When the gas-phase protonolysis of MeCpPtMe3 by CH3CH2OH, giving Pt(CH3CH2O)(CH3)3 and MeCpH (MeCpH: 1-methylcyclopentadiene) is calculated with r2SCAN-D4//ωB97X-D3(BJ) (remark: the same calculation in ωB97M-V missed its lab check on activation energies; the saddle lies below the separated products), the H(TS) − H(separated reactants) at 298 K on the singlet (S = 0) surface is 51.7 kJ mol⁻¹.

When an O atom (neighbours Ga at 2.01 Å (which has 4 O), In at 2.08 Å (3 O), In at 2.16 Å (5 O), In at 2.16 Å (5 O); 4.01 Å from the defect) at an O vacancy holding one H (charge 0; as H on metal; the missing O was bonded to 2 In, 1 Ga and 1 Zn; nearest metals Ga at 1.8 Å, In at 2.0 Å, In at 2.5 Å, Zn at 2.6 Å and In at 3.2 Å) in amorphous InGaZnO4 of low density (5.53 g/cm³) is calculated with HSE06 on r2SCAN geometries (remark: not checked against measurements; a learned potential made the glass; this form is never the stable one in HSE06), the ¹⁷O isotropic hyperfine coupling constant is -64.6 MHz, the smallest-magnitude principal value of the ¹⁷O hyperfine tensor is -50.2 MHz, the oxygen-17 principal hyperfine parameter A of intermediate magnitude is -50.5 MHz and the largest-magnitude principal value of the ¹⁷O hyperfine tensor is -93.0 MHz.